We ran GLLB-SC on PtZr2S4Se2 [#8] and found that its m_e* is 0.96 mₑ.
We ran hybrid DFT (HSE06) on Zr6AlCrO2 (zirconium aluminum chromium oxide) [#38] (at 8 GPa) and found that its near-Fermi-level density of states (DOS, window half-width ≈ 0.2 eV) is 0.497 states/eV per atom.
When CaC2 (calcium carbide) [#139] (+4.5% biaxial strain in the (001) plane, other dimensions held) is calculated with mBJ, the harmonic average of the effective mass of holes over crystal directions is 1.245 mₑ.
We ran WC on L12 Pt3Co (+0.5% uniaxial strain along [001]) and found that its m_L (most magnetic element) is 0.057 μB.